Simulation summary

single gas-phase pair of neutral In and Sn atoms, for the lowest state found, signed by the polarity of the tin end by scalar-relativistic r2SCAN → dipole moment at R = 0.35 Å -0.12 D, dipole moment at R = 0.4 Å -0.18 D, dipole moment at R = 0.45 Å -0.28 D, dipole moment at R = 0.5 Å -0.36 D, dipole moment at R = 0.6 Å 0.17 D, dipole moment at R = 0.7 Å 0.25 D
single gas-phase pair of neutral Kr and La atoms, for the lowest state found, signed by the polarity of the lanthanum end by scalar-relativistic r2SCAN → dipole moment at R = 2.4 Å -1.76 D, dipole moment at R = 2.6 Å -1.87 D, dipole moment at R = 2.8 Å -1.90 D, dipole moment at R = 3 Å -1.71 D, dipole moment at R = 3.25 Å -1.52 D, dipole moment at R = 3.5 Å -1.26 D
single gas-phase pair of neutral Ge and Kr atoms, for the lowest state found, signed by the polarity of the krypton end by scalar-relativistic r2SCAN → dipole moment at R = 2 Å 3.69 D, dipole moment at R = 2.2 Å 3.09 D, dipole moment at R = 2.4 Å 2.51 D, dipole moment at R = 2.6 Å 1.98 D, dipole moment at R = 2.8 Å 1.51 D
gaseous Ru(C6H6)(tmm), tmm: trimethylenemethane by PBE0-D3(BJ) → magnitude of the electric dipole moment, μ 2.10 D, energy of the highest occupied molecular orbital (HOMO) -5.80 eV, computed frontier orbital energy gap 5.52 eV, ZPE 500.6 kJ mol⁻¹, standard-state entropy at 298 K 390 J/(mol K)
gaseous RuCl4 by PBE0-D3(BJ) (remark: a ground state's spin is unsure) → magnitude of the electric dipole moment, μ 0.00 D, energy of the highest occupied molecular orbital (HOMO) -7.86 eV, computed frontier orbital energy gap 3.41 eV, ZPE 13.1 kJ mol⁻¹, standard-state entropy at 298 K 363 J/(mol K)
gaseous Rh(PH3), name: (phosphine)rhodium by ωB97M-V without VV10//ωB97X-D3(BJ) → μ_tot 0.58 D
single gas-phase pair of neutral Co and Ni atoms, for the lowest state found, signed by the polarity of the nickel end by scalar-relativistic r2SCAN → dipole moment at R = 0.25 Å -0.31 D, dipole moment at R = 0.3 Å 0.71 D, dipole moment at R = 0.35 Å -1.04 D, dipole moment at R = 0.4 Å -0.24 D, dipole moment at R = 0.45 Å -0.61 D, dipole moment at R = 0.5 Å -0.09 D
gaseous SiH2F2 by PBE0-D3(BJ) → magnitude of the electric dipole moment, μ 1.51 D, energy of the highest occupied molecular orbital (HOMO) -9.91 eV, computed frontier orbital energy gap 9.74 eV, ZPE 59.9 kJ mol⁻¹, standard-state entropy at 298 K 263 J/(mol K)
gaseous [Al(NCO)3]2 by PBE0-D3(BJ) → molecular dipole 0.01 D, HOMO eigenvalue -8.91 eV, computed E_LUMO − E_HOMO 7.33 eV, zero-point vibrational energy 226.7 kJ mol⁻¹, S° at T = 298 K 648 J/(mol K), harmonic vibrational frequency of the most intense IR band 2389 cm^-1
gaseous ZnH(OEt), name: ethoxohydridozinc by ωB97M-V without VV10//ωB97X-D3(BJ) → μ_tot 1.24 D
single gas-phase pair of neutral Cs and Bi atoms, for the lowest state found, signed by the polarity of the bismuth end by scalar-relativistic r2SCAN → dipole moment at R = 1.5 Å -4.97 D, dipole moment at R = 1.6 Å -5.19 D, dipole moment at R = 1.8 Å -5.51 D, dipole moment at R = 2 Å -5.81 D, dipole moment at R = 2.2 Å -6.21 D, dipole moment at R = 2.4 Å -6.74 D
single gas-phase pair of neutral Ti and Ru atoms, for the lowest state found, signed by the polarity of the ruthenium end by scalar-relativistic r2SCAN → dipole moment at R = 0.25 Å 2.87 D, dipole moment at R = 0.3 Å 0.63 D, dipole moment at R = 0.35 Å -0.19 D, dipole moment at R = 0.4 Å -1.77 D, dipole moment at R = 0.45 Å -3.94 D, dipole moment at R = 0.5 Å -4.84 D
gaseous P(SiH3)3 by PBE0-D3(BJ) → molecular dipole 0.43 D, HOMO eigenvalue -7.49 eV, computed E_LUMO − E_HOMO 7.06 eV, zero-point vibrational energy 201.8 kJ mol⁻¹, S° at T = 298 K 388 J/(mol K), harmonic vibrational frequency of the most intense IR band 876 cm^-1
gaseous [Cd(OiPr)2]2 by PBE0-D3(BJ) → molecular dipole 0.01 D, HOMO eigenvalue -6.80 eV, computed E_LUMO − E_HOMO 5.58 eV, zero-point vibrational energy 1024.0 kJ mol⁻¹, S° at T = 298 K 750 J/(mol K), harmonic vibrational frequency of the most intense IR band 1192 cm^-1
single gas-phase pair of neutral As and Xe atoms, for the lowest state found, signed by the polarity of the xenon end by scalar-relativistic r2SCAN → dipole moment at R = 1.3 Å 2.33 D, dipole moment at R = 1.4 Å 2.56 D, dipole moment at R = 1.5 Å 2.79 D, dipole moment at R = 1.6 Å 3.00 D, dipole moment at R = 1.8 Å 3.30 D, dipole moment at R = 2 Å 3.40 D
gaseous IrF6 by PBE0-D3(BJ) → magnitude of the electric dipole moment, μ 0.00 D, energy of the highest occupied molecular orbital (HOMO) -11.24 eV, computed frontier orbital energy gap 4.10 eV, ZPE 39.3 kJ mol⁻¹, standard-state entropy at 298 K 355 J/(mol K)
gaseous InH(OEt), name: ethoxohydridoindium by ωB97M-V without VV10//ωB97X-D3(BJ) → μ_tot 1.70 D
gaseous Mo(cod)(CO)3, name: tricarbonyl(1,5-cyclooctadiene)molybdenum by ωB97M-V without VV10//ωB97X-D3(BJ) → μ_tot 5.90 D
gaseous Al2(NHtBu)2Cl4, from the crystal with space group P21/c, 2 formula units per primitive cell, hypothetical packing copied from the Ga analogue by rev-vdW-DF2 → total dipole moment μ_tot 0.00 D, harmonic wavenumber of the lowest-frequency vibrational mode 10 cm^-1, mean bond length ⟨d(Al–Cl)⟩ 2.124 Å, mean bond length ⟨d(Al–N)⟩ 1.948 Å
gaseous SiH(CH3)2(N(CH3)2) by ωB97X-D3(BJ) → μ_tot 0.85 D
gaseous Al(NH2), name: amidoaluminium by ωB97M-V without VV10//ωB97X-D3(BJ) → μ_tot 1.00 D
gaseous Hf(C11H19NSi)Cl2 (C11H19NSi has SMILES CC(C)(C)[N-][Si](C)(C)c1ccc[cH-]1), from the crystal with space group P-1, 2 formula units per primitive cell, hypothetical packing copied from the Ti analogue, an ordered model of a disordered crystal by rev-vdW-DF2 → total dipole moment μ_tot 3.24 D, mean bond length ⟨d(Hf–Cl)⟩ 2.365 Å, mean bond length ⟨d(Hf–N)⟩ 2.043 Å, mean bond length ⟨d(Hf–C)⟩ 2.478 Å
gaseous Li(hfac), hfac: hexafluoroacetylacetonato by PBE0-D3(BJ) → molecular dipole 4.07 D, HOMO eigenvalue -7.50 eV, computed E_LUMO − E_HOMO 5.20 eV, zero-point vibrational energy 179.9 kJ mol⁻¹, S° at T = 298 K 455 J/(mol K), harmonic vibrational frequency of the most intense IR band 1191 cm^-1
gaseous OsO3(NH2)(OH) by ωB97X-D3(BJ) → μ_tot 2.16 D
gaseous PH2(NMe2), name: (dimethylamino)phosphine by ωB97M-V without VV10//ωB97X-D3(BJ) → μ_tot 1.32 D
gaseous Ir(SiH3)(CO)2 by ωB97X-D3(BJ) → μ_tot 1.93 D
gaseous MgMe2, name: dimethylmagnesium by ωB97M-V without VV10//ωB97X-D3(BJ) → μ_tot 0.00 D
gaseous NiCl2(NCMe), NCMe: acetonitrile by PBE0-D3(BJ) → molecular dipole 8.79 D, HOMO eigenvalue -7.55 eV, computed E_LUMO − E_HOMO 4.30 eV, zero-point vibrational energy 129.2 kJ mol⁻¹, S° at T = 298 K 427 J/(mol K), harmonic vibrational frequency of the most intense IR band 454 cm^-1
gaseous Y(OAc)3 by PBE0-D3(BJ) → molecular dipole 0.04 D, HOMO eigenvalue -8.39 eV, computed E_LUMO − E_HOMO 7.95 eV, zero-point vibrational energy 402.1 kJ mol⁻¹, S° at T = 298 K 557 J/(mol K), harmonic vibrational frequency of the most intense IR band 1515 cm^-1
single gas-phase pair of neutral Co and Hf atoms, for the lowest state found, signed by the polarity of the hafnium end by scalar-relativistic r2SCAN → dipole moment at R = 0.3 Å -0.41 D, dipole moment at R = 0.35 Å 0.60 D, dipole moment at R = 0.4 Å -0.52 D, dipole moment at R = 0.45 Å -0.30 D, dipole moment at R = 0.5 Å -0.01 D, dipole moment at R = 0.6 Å 3.88 D
gaseous Hf(OMe)3, name: trimethoxohafnium by ωB97M-V without VV10//ωB97X-D3(BJ) → μ_tot 0.01 D
single gas-phase pair of neutral Be and K atoms, for the lowest state found, signed by the polarity of the potassium end by scalar-relativistic r2SCAN → dipole moment at R = 0.7 Å 0.26 D, dipole moment at R = 0.8 Å 4.41 D, dipole moment at R = 0.9 Å 4.82 D, dipole moment at R = 1 Å 5.27 D, dipole moment at R = 1.1 Å 4.42 D, dipole moment at R = 1.2 Å 5.03 D